formula & symmetry & system & functional & result & measured \\
\hline
Mn4AsBr5 & C2 & - & r2SCAN+U+rVV10 & largest atomic moment 4.36 μB; magnetisation 0.00 T; lead of parallel spins over the best other order -50 meV per magnetic atom & - \\
HgNiMn$_{2}$Se$_{4}$ & Pmn2$_{1}$ & - & DFT (r2SCAN) & largest atomic moment 4.25 μB; magnetisation 0.47 T; size of the spin polarisation at Fermi level 100 %; lead of parallel spins over the best other order 21 meV per magnetic atom & - \\
YOI & P4/nmm & - & DFT-PBE & density 4.77 g/cm³; energy above competing phases -89 meV/atom; cohesive energy 5.61 eV/atom & - \\
Mn$_{3}$SnN antiperovskite & - & - & DFT (r2SCAN) & density 7.24 g/cm³; cohesive energy 3.88 eV/atom; states at Fermi level 0.32 per eV per atom & - \\
NH$_{4}$MnAs$_{3}$S$_{6}$ & R3 & - & DFT (r2SCAN) & net magnetic moment 0.0 μB/atom & - \\
RbSbF$_{6}$ & P4$_{2}$/mcm & - & DFT (r2SCAN) & formation energy -2.8 eV/atom & - \\
KSc(SO$_{4}$)$_{2}$ & C2 & - & PBE0 & formation energy -2.0 eV/atom & - \\
MgZr4Nb5 & P4/mmm & - & DFT (r2SCAN) & bulk modulus 103 GPa & - \\
EuNiSi$_{3}$ & I4mm & - & DFT (r2SCAN) & formation energy -0.6 eV/atom & - \\
Ba$_{2}$GaF$_{7}$ & C2/m & - & r2SCAN+rVV10 & calculated least direct gap 6.92 eV & - \\
CsTc$_{2}$As$_{2}$ & I4/mmm & - & DFT (r2SCAN) & volume 24 Å³/atom & - \\
SrCaPb & F-43m & start: HSE06 & GW (G0W0 from HSE06) & calculated band gap 1.3 eV & - \\
Co4F11 & P1 & - & r2SCAN+U & largest atomic moment 3.09 μB; magnetisation 0.06 T; lead of parallel spins over the best other order -92 meV per magnetic atom & - \\
AgSH & P2$_{1}$2$_{1}$2$_{1}$ & - & DFT (r2SCAN) & net magnetic moment 0.0 μB/atom & - \\
BN & F$\bar{4}$3m & - & DFT-PBE & density 3.46 g/cm³; cohesive energy 6.94 eV/atom & density 3.5 g/cm³ (cubic, approximate), cohesive energy 6.8 eV per atom (zincblende) \\
Co3S4 & C2/m & - & DFT (r2SCAN) & largest atomic moment 2.12 μB; magnetisation 0.00 T; lead of parallel spins over the best other order -97 meV per magnetic atom & - \\
K$_{3}$La$_{3}$Te$_{2}$S$_{4}$ & P$\bar{3}$m1 & - & hybrid DFT (HSE06) & calculated least direct gap 2.36 eV & - \\
LuOBr & P4/nmm & - & DFT (r2SCAN) & formation energy -3.1 eV/atom & - \\
Nd2NiRuO6 & P21/c & - & r2SCAN+U & density 7.49 g/cm³; energy above competing phases -9 meV/atom & - \\
LaAgO$_{2}$ & R$\bar{3}$m & - & an optimally tuned hybrid with spin-orbit coupling & calculated band gap 4.7 eV & - \\
Os$_{2}$TiSi & Fm$\bar{3}$m & - & DFT-PBE & volume 14 Å³/atom & - \\
Tl5Mo6Te8 & Pm & no spin & DFT (r2SCAN) & density 7.33 g/cm³; cohesive energy 3.59 eV/atom; states at Fermi level 0.179 per eV per atom & - \\
CrSnSbO$_{6}$ & P4$_{2}$nm & - & r2SCAN+U & spin polarisation of a current along its best direction 0.0 %; largest altermagnetic splitting 0.00 eV; mean altermagnetic splitting 0.000 eV; lead of the best altermagnetic order over the best other -1.3 meV per magnetic atom & - \\
KCuP & P6$_{3}$/mmc & - & r2SCAN+rVV10 & net magnetic moment 0.0 μB/atom & - \\